Calculated properties

## a free-standing (101) film of 8 cation layers cut from polar orthorhombic (Pca21) ZrO2, polar axis c, with 1 × (Cl⁻ added on the positive face and H⁺ added on the negative face) per 37 Å² cell
r2SCAN+rVV10 results
remark: not checked against measurements
surface energy (mean of both faces, relative to the crystal and free HCl at 0 K): 1.3 J/m²
energy relative to the bulk monoclinic (P21/c) phase and free HCl at 0 K: 412.7 meV per cation
energy of the crystal that it was cut from relative to the bulk monoclinic (P21/c) phase: 34.8 meV per cation
energy change from the bare film (per pair of charges put on the faces, taking up HCl, negative if favorable): -3.874 eV